Computed values

Hf4CrN4 in I4/m; HSE03; mean density of states in a window of roughly ±0.4 eV centred on EF 0.293 states/eV per atom; spin polarization P close to the Fermi level -12.67 %; largest single-site spin moment (m_max) 2.549 μ_B